- C16 Al2Cu: GGA-PBEsol density of states within about 0.4 eV of the Fermi energy 0.342 states/eV per atom
- N1 Zr1 in I4/mmm, Hf_Zr, under -0.75% of biaxial strain in the (001) plane, 1 in 16: GGA-PBE density of states within about 0.4 eV of the Fermi energy 0.317 states/eV per atom
- Au1 Cu2 Ni1 in P2/m, Li_Au, 25% Li: PBE+SOC density of states within about 0.4 eV of the Fermi energy 0.587 states/eV per atom
- Al1 P1 S3, 2D form: vdW-DF2 (remark: doubtful) density of states within about 0.4 eV of the Fermi energy 0.480 states/eV per atom
- C2 Nb1 Ta3 in P2/m, B_C (site 2 of 4), 25% B: GGA-PBEsol density of states within about 0.4 eV of the Fermi energy 0.470 states/eV per atom
- As1 In3 Sb2 in P3m1, V_In^{×} (next to 3 As and 1 Sb), 24-atom cell: GGA-PBEsol (remark: doubtful) density of states within about 0.4 eV of the Fermi energy 0.381 states/eV per atom
- B8 Sc3 Y1 in P6/mmm: r²SCAN density of states within about 0.4 eV of the Fermi energy 0.276 states/eV per atom, energy of mixing ΔE_mix (reference states: YB2 and ScB2, both in space group P6/mmm) 23.57 meV/atom
- Hf1 N2 Zr1 in P-1, V_N^{×} (next to 4 Hf and 2 Zr), 32-atom cell: GGA-PBE density of states within about 0.4 eV of the Fermi energy 0.329 states/eV per atom
- TaSnSe4 in P-3m1, As substituting for Se (next to 3 Ta), 6.25% As: optB88-vdW density of states within about 0.4 eV of the Fermi energy 0.325 states/eV per atom
- Si2CGe in R3m, neutral Si-on-C antisite (next to 3 Ge and 1 Si), 32-atom cell: PBE+D3 density of states within about 0.4 eV of the Fermi energy 0.150 states/eV per atom
- C2 V1 W1 in Pmm2, B_C (next to 4 V and 2 W), 12.5% B: GGA-PBE density of states within about 0.4 eV of the Fermi energy 0.715 states/eV per atom, degree of spin polarisation around EF -5.50 %, total spin magnetic moment of the cell 0.875 μ_B, maximum spin magnetic moment on a single atom 0.126 μ_B
- NaAg2 in Fd-3m, neutral O interstitial, 24-atom cell: GGA-PBE density of states within about 0.4 eV of the Fermi energy 0.277 states/eV per atom
- Mo1 Nb1 S2 Se2 in P-6m2, V_Se^{×}, 24-atom cell: PBE+D3(BJ) (remark: doubtful) density of states within about 0.4 eV of the Fermi energy 0.468 states/eV per atom
- Ag1 Cu4 Rh3 in P3m1, Mn_Cu (next to 6 Cu and 6 Rh), 25% Mn: GGA-PBEsol density of states within about 0.4 eV of the Fermi energy 0.843 states/eV per atom, total spin magnetic moment of the cell 0.000 μ_B
- C2 Ru1 in Pmmn, O_i^{×}, 24-atom cell: r²SCAN density of states within about 0.4 eV of the Fermi energy 0.466 states/eV per atom
- Ir1 Ru5 in R32: r²SCAN density of states within about 0.4 eV of the Fermi energy 0.805 states/eV per atom
- A15 V3Al, Pb_Al, 1 in 8: GGA-PBE (remark: doubtful) density of states within about 0.4 eV of the Fermi energy 1.453 states/eV per atom
- Al1 Cu3 in P4/mmm: GGA-PBEsol density of states within about 0.4 eV of the Fermi energy 0.292 states/eV per atom
- h-ZrRuP: DFT-LDA density of states within about 0.4 eV of the Fermi energy 0.515 states/eV per atom
- Ba5 Sn3 in Fmmm, In_Sn (8-fold site), 1 in 12: r²SCAN density of states within about 0.4 eV of the Fermi energy 0.553 states/eV per atom
- MgCuAl2 in Cmcm, Cd substituting for Mg, 1 in 12: r2SCAN+D3(BJ)-ATM density of states within about 0.4 eV of the Fermi energy 0.249 states/eV per atom
- Ti2TaCo3 in Cm, Nb substituting for Ta (11-fold site), 16.7% Nb: r²SCAN density of states within about 0.4 eV of the Fermi energy 0.888 states/eV per atom
- ThSiS in I4/mmm, Ge substituting for Si, 1 in 10: r²SCAN (remark: doubtful) density of states within about 0.4 eV of the Fermi energy 0.176 states/eV per atom
- Al6 Nb1 Ti1 in C2/m, V_Al^{×} (next to 8 Al, 2 Nb and 2 Ti), 24-atom cell: SCAN density of states within about 0.4 eV of the Fermi energy 0.473 states/eV per atom
- As1 Pt1 Sr1 in P63/mmc: r²SCAN (remark: doubtful) density of states within about 0.4 eV of the Fermi energy 0.523 states/eV per atom
- Fe3Co4Ni5 in Pmmm, Ga substituting for Ni (site 3 of 3), 20% Ga: GGA-PBE density of states within about 0.4 eV of the Fermi energy 0.918 states/eV per atom, degree of spin polarisation around EF -49.03 %, total spin magnetic moment of the cell 16.01 μ_B, maximum spin magnetic moment on a single atom 2.717 μ_B
- C3 Hf1 Nb1 Ta1 in P3m1, Lu_Hf, 1 in 4: PW91 density of states within about 0.4 eV of the Fermi energy 0.277 states/eV per atom
- Cu6SnGe in Pmm2: GGA-PBEsol density of states within about 0.4 eV of the Fermi energy 0.258 states/eV per atom
- Nb1 S4 Sb1 in P-6m2, P_S (next to 3 Sb), 1 in 16: PBE+D3(BJ) density of states within about 0.4 eV of the Fermi energy 0.528 states/eV per atom
- alpha-SnO, In_Sn, 25% In: LAK density of states within about 0.4 eV of the Fermi energy 0.149 states/eV per atom
- Mo1 Re1 S2 Te2 in Imm2: GGA-PBEsol density of states within about 0.4 eV of the Fermi energy 0.387 states/eV per atom
- Hf2 N5 Ti2 Zr1 in Imm2, C_N (site 4 of 5), 20% C: vdW-DF-C09 density of states within about 0.4 eV of the Fermi energy 0.343 states/eV per atom